Computed values

r²SCAN+rVV10 predicts that Ba2In2Sb2P (P-1) has an unscreened free-electron (Drude) plasma energy of 3.88 eV, a smallest eigenvalue of the unscreened plasma frequency tensor of 1.10 eV, an energy of the lowest plasmon mode of 11.36 eV, a solar energy absorption of an opaque layer of 49 %, a luminous transmittance of a 10 nm thick film of 35 % and a hyperbolic spectral bandwidth Δ(ħω) of 0.28 eV. r2SCAN meta-GGA predicts that RhAuZn6 (Fmmm) has an unscreened free-electron (Drude) plasma energy of 6.69 eV, a smallest eigenvalue of the unscreened plasma frequency tensor of 5.81 eV, an energy of the lowest plasmon mode of 12.56 eV, a plasmonic quality factor −ε1/ε2 at 633 nm of 0.58, a solar energy absorption of an opaque layer of 28 % and a luminous transmittance of a 10 nm thick film of 22 %.